Computed values

Within mBJ, AlCaFGeO$_4$ [C2/c, #15] is found to have a m$_h$* (harmonic average over directions) of 2.843 m_e. Within DFT-LDA, a neutral antimony self-interstitial (Sb$_{i}$) in Ga$_3$In$_4$Sb$_7$ [R3, #146] (28-atom supercell, referenced to the pure elements) (remark: doubtful: it includes the strain energy of another functional's geometry) is found to have an energy of formation of 2.26 eV. Within mBEEF, a neutral sulfur vacancy (V$_{S}$) (site 1 of 2) in AuS$_2$Sb [P$\bar{1}$, #2] (32-atom supercell, referenced to the pure elements) (remark: doubtful: it includes the strain energy of another functional's geometry) is found to have an energy of formation of 1.27 eV. Within optB88-vdW, a neutral strontium vacancy (V$_{Sr}$) in B$_3$N$_6$NaSr$_4$ [Im$\bar{3}$m, #229] (28-atom supercell) (remark: doubtful: the moment doesn't fit the electron count, so bands are partly filled on this k-mesh) is found to have a computed widest DOS gap near the Fermi level E$_F$ of 2.159 eV and a computed occupied-unoccupied gap of 0.000 eV.